Calculated properties

Q: What does r2SCAN+U give for PbCo₂H₃P₃O₉ [#160]?
A: The calculated density is 4.50 g/cm³ and the energy relative to competing phases is 14 meV/atom.

Q: What does r²SCAN give for Au₂TbSi₂ [#139]?
A: The calculated density is 11.01 g/cm³, the energy relative to competing phases is 1 meV/atom and the DOS at EF is 0.23 per eV per atom.

Q: What does r²SCAN give for TaNb4C4 [I4/m]?
A: The calculated density is 9.02 g/cm³, the energy relative to competing phases is 42 meV/atom, the E_coh per atom is 7.79 eV per atom and the DOS at EF is 0.34 per eV per atom.

Measurements on La4CaSi3O13 (P63/m) find a thermal conductivity of 1.9 W/(m K) (single crystal, along a).
Task: estimate the Boltzmann equation in r2SCAN result for La₄CaSi₃O₁₃ [#173].
Answer: off-diagonal share of the lattice thermal conductivity at room temperature from r2SCAN Boltzmann transport 28.23 %, lattice thermal conductivity anisotropy ratio κ_max/κ_min at room temperature (BTE, r2SCAN) 1.13, 300 K lattice thermal conductivity (LTC) in the lowest-κ direction from r2SCAN Boltzmann transport calculations 1.80 W m⁻¹ K⁻¹, mean fractional phonon linewidth at room temperature from r²SCAN Boltzmann transport calculations 2.79 % and average lattice thermal conductivity at room temperature (r2SCAN) 1.88 W m⁻¹ K⁻¹

Q: What does r²SCAN give for MgPt2 [Fd-3m]?
A: The cell volume per atom is 17.2 Å^3/atom.

Q: What does r²SCAN give for L12-ordered Pt₃Co?
A: The incompressibility is 244 GPa.

Task: estimate the r²SCAN result for Sc7Ni2Te2 [Imm2] (remark: the magnetic order is undecided).
Answer: largest atomic magnetic moment 0.09 μB, saturation magnetic polarisation Js 0.03 T, modulus of the electron spin polarization P(EF) 9 % and energy by which FM order is favored over the best competing order 1 meV per magnetic atom

Task: estimate the r²SCAN result for the (101̄0) facet of AlY₃N₂ [#194].
Answer: surface formation energy 1.08 J m⁻²